First-principles data

Calculations on the (001) face of monoclinic InScO₃ (C2/m) (film thickness 6.6 Å) with PBE yield a conduction band minimum below the vacuum level of 3.8 eV. Calculations on the (101) face of tetragonal Ba₃In₂O₆ (I4/mmm) (film thickness 12.4 Å) with PBEsol yield a conduction band minimum below the vacuum level of 3.5 eV. Calculations on a nanosheet of PtSe₂ with HSE06 yield a conduction band minimum below the vacuum level of 4.2 eV. With HSE06@PBE, we obtain for the (001) surface of RbF (Fm-3m) (5.5 Å film) a conduction band minimum below the vacuum level of 0.7 eV. Calculations on Se substituting for Br in a sheet of Sc2F3Br3 (1 in 12) with r2SCAN+rVV10 (remark: doubtful) yield a conduction band minimum below the vacuum level of 5.0 eV. Calculations on the (001) face of orthorhombic CsI₃ (Pnma) (film thickness 5.0 Å) with r²SCAN yield a conduction band minimum below the vacuum level of 3.9 eV. With PBEsol, we obtain for the (11-20) surface of Li4PCl (R-3m) (4.2 Å film) a conduction band minimum below the vacuum level of 2.2 eV. Calculations on a nanosheet of monoclinic ordered SnS₁.₅Se₀.₅ (Pm) (1 layer thick) with vdW-DF-cx (remark: doubtful) yield a conduction band minimum below the vacuum level of 5.3 eV. With HSE06@PBE, we obtain for a nanosheet of trigonal WSSe (P3̄m1) (1 layer thick) (remark: doubtful) a conduction band minimum below the vacuum level of 3.6 eV. With PBE+D4, we obtain for substitutional carbon on the nitrogen site (next to 2 B) in a sheet of AlBN₂ (site fraction 1/16) a conduction band minimum below the vacuum level of 4.1 eV. Calculations on a (101̄0) slab of GaN (approximately 8 Å thick, with B on the outermost Ga sites) with PBE0@PBE yield a conduction band minimum below the vacuum level of 3.1 eV. With PBE, we obtain for the (001) face of orthorhombic Li₂HOI (Pnma) (film thickness 13.2 Å) a conduction band minimum below the vacuum level of 2.0 eV.